polonium (Pm-3m), (1 1 0) surface, 11.7 Å thick film by PET-MAD-S 1.6 (machine-learned potential) -> E_surf 0.33 J/m²
Ni4CuIn (F-43m), Ag_Ni, substitution level 1/16 by OFR2 (remark: not the ground state; doubtful: it includes the strain energy of another functional's geometry) -> substitutional energy 1.06 eV
Y2H2BrI3 (P3m1), Li_i[0], relative to the pure elements, supercell of 32 atoms by vdW-DF-cx -> formation energy 0.48 eV
CoRhAs2P2 (Pc) by AM05 (remark: doubtful: it includes the strain energy of another functional's geometry) -> E_mix (ref. RhAsP and CoAsP, both P21/c) 24.82 meV per atom
CdGe2O5 (P-1), (1 0 0) surface, 9.7 Å thick film by r²SCAN -> VBM depth below vacuum 7.12 eV
SrRuPF (P4/nmm) by PBEsol -> volume 17.1 A^3/atom
RuPtZnAl (F-43m), (110) surface, 12.7 Å film by rev-vdW-DF2 (remark: doubtful) -> electronic density of states near the Fermi level (within about 0.2 eV) 0.532 states/eV per atom
zinc gallium oxide (I41/amd), Mo_Zn, substitution level 1/4 by HSE06 (remark: doubtful: the moment doesn't fit the electron count, so bands are partly filled on this k-mesh) -> theoretical largest energy gap near the Fermi level 2.365 eV, theoretical ε(lowest unoccupied) − ε(highest occupied) 0.000 eV, total spin moment m_s of the cell 3.75 μB, highest spin magnetic moment among all atomic sites 2.968 μB
NaCrF6 (Fm-3m), (0 0 1) surface, 8.1 Å thick film by PBEsol+SOC -> work function Φ 7.41 eV
MgRh2 (P63/mmc), (10-10) surface, 13.2 Å thick film by r²SCAN -> electronic density of states near the Fermi level (within about 0.2 eV) 0.770 states/eV per atom
InSbSnS (R3m) by r²SCAN -> volume 30.9 A^3/atom
ZrTi2Nb2N5 (I4mm), As substituting for N (next to 5 Ti and 1 Zr), 1 in 25 by HSE06 (remark: doubtful: it includes the strain energy of another functional's geometry) -> substitutional energy 3.60 eV
hexagonal zirconium(II) oxide (P-62m), Sc_Zr (6-fold site), doped with 11.1% scandium by r²SCAN -> length of lattice vector a 5.308 Å, length of lattice vector c 3.139 Å, ⟨d_NN⟩ (dopant site, 6-fold coordination) 2.235 Å, volumetric strain based on volume per atom -0.792 %
Li4NCl (C2/m), Pb_Li (6-fold site), biaxially strained by -1.5% in the ordered crystal's own (10-10) plane, 1 out of 16 by HSE06@PBE (remark: doubtful) -> theoretical largest energy gap near the Fermi level 0.843 eV
MgGeP2 (I-42d), Te substituting for P, 1 in 16 by SevenNet-l3i5 (machine-learned potential) -> substitutional energy 0.00 eV
Sr4RhAg, (010) film, about 14 Å thick (on the ordered crystal's own axes), with La for the outermost Sr by BEEF-vdW -> electronic density of states near the Fermi level (within about 0.2 eV) 0.888 states/eV per atom
ordered YIr2Ge1.5Si0.5 (P-4m2), V_Y[0], 40-atom supercell by HSE06 -> electronic density of states near the Fermi level (within about 0.4 eV) 0.415 states/eV per atom
ordered Al0.8Ga0.2P0.6As0.4 (Cm), (0 1 0) surface, 5.9 Å thick film by PBEsol -> E_surf 0.95 J/m²
Ta9Ni2S6 (P-62m), Se_S (4-fold site), doped with 8.33% selenium by r²SCAN -> length of lattice vector a 10.15 Å, length of lattice vector c 3.390 Å, ⟨d_NN⟩ (dopant site, 4-fold coordination) 2.581 Å, volumetric strain based on volume per atom 0.384 %
AgCu2PS4 (I-42m), Mn_Cu, substitution level 1/8 by r2SCAN+rVV10 -> theoretical largest energy gap near the Fermi level 0.983 eV, theoretical ε(lowest unoccupied) − ε(highest occupied) 0.271 eV
chalcopyrite AGS, (1 1 0) surface, 16.0 Å thick film by PET-OMAD-S (machine-learned potential) -> E_surf 0.40 J/m²
Ba5Co5O14 (P-3m1), S_O (site 1 of 3), substitution level 1/14 by HSE06 (remark: doubtful) -> theoretical largest energy gap near the Fermi level 1.835 eV
RbZnP (P-6m2), (11-20) surface, 12.2 Å thick film by SG4 -> VBM depth below vacuum 3.22 eV
Ti4AlSiC2 (P-6m2) by r²SCAN -> volume 13.4 A^3/atom